When the (001) surface of Pb2CdTe3 in Immm (19.9 Å film) is calculated with r2SCAN+rVV10, the surface energy is 0.5 J/m².
We ran vdW-DF-cx on the (1 1 0) face of F$_3$InTl in No. 12 (12.5-Å-thick slab) (remark: doubtful: it includes the strain energy of another functional's geometry) and found that its surface energy is 0.3 J/m².
We ran r2SCAN on the (11$\bar{2}$0) face of Al$_2$InP$_2$Sb in No. 156 (6.1-Å-thick slab) and found that its surface energy is 0.6 J/m².
When the (001) surface of NbRhNi2 in Pmmn (13.8 Å film) is calculated with PBEsol, the surface energy is 2.8 J/m².
When the (0001) face of Co$_2$Y$_3$ in No. 164 (11.6-Å-thick slab) is calculated with HSE06 (remark: doubtful: it includes the strain energy of another functional's geometry), the surface energy is 0.7 J/m².
When the (11$\bar{2}$0) face of Ag$_2$Au$_3$In$_4$ in No. 156 (9.0-Å-thick slab) is calculated with WC (remark: doubtful: it includes the strain energy of another functional's geometry), the surface energy is 0.9 J/m².
We ran r2SCAN on the (1 0 0) face of AsSr in No. 71 (9.1-Å-thick slab) and found that its surface energy is 0.7 J/m².
When the (1 0 0) face of NbSiY in No. 129 (11.9-Å-thick slab) is calculated with r2SCAN, the surface energy is 1.9 J/m².
We ran HSE06 on the (1 1 0) face of MoNb$_3$W$_4$ in No. 99 (6.7-Å-thick slab) (remark: doubtful: it includes the strain energy of another functional's geometry) and found that its surface energy is 3.3 J/m².
When the (001) surface of TiTa2Nb6 in C2/m (15.1 Å film) is calculated with PET-MAD-S 1.6 (machine-learned potential), the surface energy is 2.7 J/m².
When the (1 0 0) face of BaPdSr$_3$ in No. 107 (9.1-Å-thick slab) is calculated with r2SCAN+SOC (remark: doubtful: it includes the strain energy of another functional's geometry), the surface energy is 0.4 J/m².
We ran MACE-MPA-0 (machine-learned potential) on the (1 0 0) face of BaPt$_2$Zn$_4$ in No. 136 (3.9-Å-thick slab) and found that its surface energy is 0.9 J/m².
We ran HSE06 on the (1 0 1) face of Bi$_2$Ga$_2$Sn in No. 139 (7.5-Å-thick slab) (remark: doubtful: it includes the strain energy of another functional's geometry) and found that its surface energy is 0.3 J/m².
We ran LDA on the (010) surface of K2CdSbH in P21/m (9.6 Å film) (remark: doubtful: it includes the strain energy of another functional's geometry) and found that its surface energy is 0.4 J/m².
We ran BLYP on the (0 0 1) face of GaNb in No. 141 (19.7-Å-thick slab) (remark: doubtful: it includes the strain energy of another functional's geometry) and found that its surface energy is 1.7 J/m².
When the (1 0 0) face of PtRhW in No. 107 (5.5-Å-thick slab) is calculated with SevenNet-l3i5 (machine-learned potential), the surface energy is 2.4 J/m².
We ran r2SCAN+rVV10 on the (010) surface of Sr2HfBiO6 in P21/c (11.9 Å film) and found that its surface energy is 0.9 J/m².
When the (11-20) surface of BaZn2Al in R-3m (6.6 Å film) is calculated with HSE12s (remark: doubtful: it includes the strain energy of another functional's geometry), the surface energy is 0.6 J/m².
When the (010) surface of CaH2PbO2Br2 in Cm (5.8 Å film) is calculated with MACE-MPA-0 (machine-learned potential), the surface energy is 0.4 J/m².
When the (0 0 1) face of Al$_3$Ru in No. 136 (9.8-Å-thick slab) is calculated with HSEsol (remark: doubtful: it includes the strain energy of another functional's geometry), the surface energy is 2.3 J/m².
When the (11$\bar{2}$0) face of AuLaSi in No. 187 (8.6-Å-thick slab) is calculated with r2SCAN, the surface energy is 1.3 J/m².
We ran BEEF-vdW on the (1 1 0) face of FeGa$_4$Rh$_5$ in No. 123 (6.3-Å-thick slab) (remark: doubtful: it includes the strain energy of another functional's geometry) and found that its surface energy is 1.4 J/m².
When the (0001) face of CoRu$_2$ in No. 164 (18.9-Å-thick slab) is calculated with PBEsol+SOC, the surface energy is 2.8 J/m².
We ran HSE06 on the (1 1 0) face of Nb$_5$Se$_4$ in No. 87 (7.0-Å-thick slab) (remark: doubtful: it includes the strain energy of another functional's geometry) and found that its surface energy is 0.7 J/m².